When Li on Mg's site in Mg3B2N4 (space group C222) is calculated with the study of a defect (r2SCAN, against HSE06's band edges, with one trapped carrier's self-interaction removed), the dopant formation energy ΔEf at EF = E_VBM + Eg/2 is 1.39 eV. When BaMg3Ga2Ge2O10Cl2 (space group #2) is calculated with HSE06, the calculated Eg is 4.42 eV.